Simulation summary

| crystal | space group | system | functional | remark | total magnetic moment per cell [μB] | largest on-site spin moment [μB] |
|---|---|---|---|---|---|---|
| SnHfSi2O7 | C2 | substitutional B impurity at the Si site (BSi), 16.7% B doping | r2SCAN meta-GGA | - | 1 | 0.229 |
| MnGa2O4 (manganese gallate) | I-4 | substitutional Sn impurity at the Ga site (SnGa) (site 2 of 2), substituted fraction x = 1/10 | DFT (PBEsol) | doubtful: the moment doesn't fit the electron count, so bands are partly filled on this k-mesh | 24.96 | 4.074 |
| Ni2GeO4 (nickel germanate) | Fd-3m | substitutional Co impurity at the Ge site (CoGe), substituted fraction x = 1/8 | r2SCAN meta-GGA | doubtful: the run may have ended in a false, metastable or unconverged electronic or spin state | 33 | 2.161 |
| ecandrewsite (zinc metatitanate) | - | substitutional Re impurity at the Zn site (ReZn), substituted fraction x = 1/8 | optB88-vdW | - | 0.998 | 1.048 |
| GdNbO4 (gadolinium niobate) | C2/c | substitutional In impurity at the Nb site (InNb), substituted fraction x = 1/4 | DFT (PBEsol) | - | 26 | 6.836 |
| RbKZnGe | Amm2 | substitutional Pb impurity at the K site (PbK), substituted fraction x = 1/8 | r2SCAN+rVV10 | doubtful: the moment doesn't fit the electron count, so bands are partly filled on this k-mesh | 0.525 | 0.176 |
| CsKZnSn | Amm2 | neutral vacancy on the Cs sublattice (VCs), 32 atoms/cell | DFT (PBEsol) | doubtful: the moment doesn't fit the electron count, so bands are partly filled on this k-mesh | 0.748 | 0.034 |
| cubic magnesium germanide | - | substitutional Cr impurity at the Mg site (CrMg), substituted fraction x = 1/32 | r2SCAN meta-GGA | - | 4 | 3.934 |